According to HSE06, the oxygen monovacancy in the near-interface region of nitrogen-incorporated SiO2 on the 4H-SiC polar faces (5.6 Å into the amorphous SiO2 from interface 1, the Si face, (0001), of 4H-SiC against nitrided SiO2, total charge 0, reaction: Si-Si + H2O → Si-OH + H-Si) (remark: one path at one site in one model; may include a change elsewhere in the stack; not checked against measurements) has an initial-state energy relative to the isolated neutral site and gas-phase H2O of -0.03 eV, an ETS − E(site⁰) − E(H2O, gas) of 1.03 eV and an energy of the final state with respect to the neutral site plus free H2O of -2.33 eV.

According to HSE06, near-interface O vacancy in GeO2/Ge(001) (2.1 Å into the amorphous GeO2 from interface 1, total charge 0, reaction: Ge-Ge + H2O → Ge-OH + H-Ge) (remark: one path at one site in one model; not checked against measurements) has an initial-state energy relative to the isolated neutral site and gas-phase H2O of 0.20 eV and an energy of the final state with respect to the neutral site plus free H2O of 1.05 eV.